DFT results

r²SCAN+DMFT at 600 K with a fixed double counting, paramagnetic predicts that Mn3AlC (Pm-3m) (double counting: fixed, bands: r2scan, kelvin: 600) has a paramagnet's gap by DMFT of 0.0 eV, a paramagnet's largest lasting local moment along one axis by DMFT of 1.00 μB and a largest instantaneous local moment along one axis by DMFT of 2.10 μB.

r²SCAN predicts that ReFeNi2 (Pmma) has a largest atomic moment of 3.15 μB, a magnetisation of 0.59 T, a size of the spin polarisation at Fermi level of 18 % and a lead of parallel spins over the best other order of -35 meV per magnetic atom.

r²SCAN predicts that CaLa2IrO6 (P2_1/c) has a formation energy of -2.80 eV/atom.

r²SCAN predicts that the (105) surface of Ti3W6Co (P4/mmm) has a surface energy of 2.95 J/m2.

r²SCAN predicts that K2Se2O7 (P1) has a magnetic moment of 0.00 μB/atom.

PBEsol gives Ti4CrZn3Ga8 (P4/mmm) (remark: the magnetic order is undecided) a magnetic moment of 0.00 μB/atom.

r²SCAN+rVV10 predicts that Pb3CdZn2O6(OH)6 (Pnc2) has a shear modulus of 55 GPa and a Young's modulus of 144 GPa.

PBEsol predicts that W2MnB4 (Immm) has a formation energy of -0.31 eV/atom.

r²SCAN gives PdTaO3(BO3) (P-3) a density of 6.39 g/cm³, an energy above competing phases of 114 meV/atom and a cohesive energy of 5.91 eV/atom.

r²SCAN predicts that NaTlBr4 (P2_1/c) has an electronic permittivity by r2SCAN of 3.56.

r²SCAN gives the FeBe2 (2 1 1) surface (Fd-3m) a surface energy of 2.98 J/m2.

r²SCAN predicts that YFe2SiC (Cmcm) has a magnetic moment of 0.00 μB/atom.

r²SCANh gives Na2WO4 (P63/mmc) a calculated least direct gap of 6.30 eV, a calculated band gap with spin-orbit coupling of 6.30 eV, a density of 5.15 g/cm³ and an energy above competing phases of 26 meV/atom.

r²SCAN gives Hf4W7Tc3Zn2 (P4/mmm) a density of 15.17 g/cm³, an energy above competing phases of 55 meV/atom, a cohesive energy of 6.64 eV/atom and a states at Fermi level of 0.61 per eV per atom.

r²SCAN gives GeIrO3 (P-31m) a magnetic moment of 0.00 μB/atom.

PBEsol+DMFT at 600 K with a fixed double counting, paramagnetic gives Ti9V2Co2NiC11 (P4/mmm) (double counting: fixed, bands: pbesol, kelvin: 600) a paramagnet's gap by DMFT of 0.0 eV, a mass enhancement by DMFT of 2.64, an electronic heat capacity coefficient γ by DMFT, per formula unit of 82.1 mJ/(mol K²), a paramagnet's largest lasting local moment along one axis by DMFT of 0.96 μB and a largest instantaneous local moment along one axis by DMFT of 1.74 μB.

r²SCAN predicts that HfMnZn2 (P-3m1) has a formation energy of -0.21 eV/atom.

r²SCAN+rVV10 gives the BaCdSnTe4 (1 1 1) surface (Ama2) a surface energy of 0.42 J/m2.

HSE06 gives In2AlAsSe3 (Cm) a calculated band gap of 1.37 eV.

HSE06 gives LiTiVO4 (Cmcm) a calculated least direct gap of 2.65 eV.

r²SCAN predicts that dicobalt silicide (I4/mcm) has a density of 7.36 g/cm³, a cohesive energy of 4.86 eV/atom and a states at Fermi level of 0.275 per eV per atom. When Co2Si (Pnma) is measured, the density is 7.28 g/cm³ (273 K).

r²SCAN+rVV10 predicts that BiAuO(SO4) (P2_1/c) has a calculated least direct gap of 2.52 eV.

r²SCAN predicts that Sn3Ge (P-4m2) has a volume of 32.1 Å³/atom.

r²SCAN predicts that RuWO4 (Pnc2) has a magnetic moment of 0.00 μB/atom.